Simulation summary

Q: What does TASK give for a vacant N site near the interface of SiO<sub>2</sub> on Si<sub>3</sub>N<sub>4</sub> (3-coordinated site (all Si) in amorphous Si<sub>3</sub>N<sub>4</sub>, 4.6 Å away from interface 1) (remark: one site in one model; the glass itself may hold the carrier; not converged with the cell's size; the same calculation in HSE06 missed its lab check)?
A: The -2/-3 trap level above the valence band edge of amorphous Si<sub>3</sub>N<sub>4</sub> is 4.11 eV.